Computed values

Cs2NaInCl6:Cr³⁺ / our DFT code and PySCF (periodic CASCI) / ⁴A_2 → ²E transition energy 1.686 eV / position of the ⁴T_2g absorption band 1.395 eV / hν_em 1.030 eV
NbRh5 (P-62m) / GGA-PBE / volume per atom 14.6 Å3/atom
TlCuBeSe2 (Cmme) / r²SCAN / calculated min. direct gap 1.05 eV
Li2BaGeS4 (I-42m) / r²SCAN+rVV10 / heat of formation -1.47 eV/atom
InSnF3 (P212121) / r²SCAN / hole effective mass in the heaviest direction 2.10 mₑ / vertical energy spacing from the valence band edge to the next band below 0.21 eV / minimum energy separation to the next conduction band for states near the CBM 0.01 eV / smallest energy separation to the next band among states near the valence band maximum 0.00 eV / energy of the lowest opposite-spin conduction state above the conduction band minimum 0.00 eV / depth of the highest opposite-spin valence state below the valence band maximum 0.00 eV
Li2BaCaH6 (R3) / r²SCAN / volume per atom 11.4 Å3/atom
MgCu2-type YPt2(110) surface / GGA-PBE / surface formation energy 1.39 J m⁻²
crystal of BAs with zinc doping of 10^17.15 per cm³, thermally annealed at 700 °C following 900 °C growth at anion share 0 under hydrogen at 10^−1 bar / VASP (PBEsol) (remark: an upper limit) / base-10 logarithm of the compensating charge per cubic centimeter 12
Ba3Pb5 (Cmcm) / GGA-PBE / density ρ 7.92 g cm⁻³ / E_hull (compound itself excluded from the hull) -17 meV/atom / energy of cohesion 3.07 eV/atom / total DOS at the Fermi energy 0.55 per eV per atom [experiment: density 8.39 g/cm³ (Pu3Pd5 type, X-ray diffraction)]
PrAlGe(112) surface (I41md) / r²SCAN / surface formation energy 0.98 J m⁻²
hcp Rh / GGA-PBE / density ρ 12.12 g cm⁻³ / energy of cohesion 5.69 eV/atom / total DOS at the Fermi energy 1.69 per eV per atom [experiment: Rh (Fm-3m): density 12.42 g/cm³ (293 K, X-ray); Rh (fcc, Fm-3m): cohesive energy 556.5 kJ/mol (atomisation enthalpy at 298 K)]
HfSnS4 (P-3m1) / r²SCAN+rVV10 / volume per atom 22.7 Å3/atom